At the r2SCAN meta-GGA level, Au2Bi3 [P63/mmc, no. 194] shows a mass per unit volume of 12.34 g/cm³, an energy relative to competing phases of 28 meV/atom, a cohesive energy (E_coh) of 2.72 eV per atom and a DOS at the Fermi level of 0.37 per eV per atom. At the B3LYP level, In8GeSi7O28 [Cm] shows a mass per unit volume of 4.99 g/cm³ and an energy relative to competing phases of 2 meV/atom. At the r2SCAN meta-GGA level, ThMgIn2 [P4/mmm] shows a mass per unit volume of 7.75 g/cm³, an energy relative to competing phases of -10 meV/atom, a cohesive energy (E_coh) of 3.49 eV per atom and a DOS at the Fermi level of 0.51 per eV per atom. At the r2SCAN meta-GGA level, Y2Ni2Bi [Cmmm, no. 65] shows a mass per unit volume of 7.94 g/cm³, an energy relative to competing phases of 91 meV/atom, a cohesive energy (E_coh) of 4.54 eV per atom and a DOS at the Fermi level of 0.54 per eV per atom. According to r2SCAN meta-GGA, LiLaN [P4/nmm] has a mass per unit volume of 4.57 g/cm³, an energy relative to competing phases of 0 meV/atom, a cohesive energy (E_coh) of 4.45 eV per atom and a DOS at the Fermi level of 0.30 per eV per atom. At the r²SCAN+rVV10 level, Dy6IrO12 [R-3, no. 148] shows a mass per unit volume of 8.91 g/cm³ and an energy relative to competing phases of -31 meV/atom. At the vdW-DF-cx level, orthorhombic PbO shows a mass per unit volume of 9.74 g/cm³ and an energy relative to competing phases of -188 meV/atom. In experiments on PbO (Pbcm), the density is 9.6 g/cm³ (β, orthorhombic (massicot)). According to r2SCAN meta-GGA, BaMg2Ga2N4 [Cm, no. 8] has a mass per unit volume of 5.27 g/cm³, an energy relative to competing phases of -21 meV/atom and a cohesive energy (E_coh) of 4.16 eV per atom.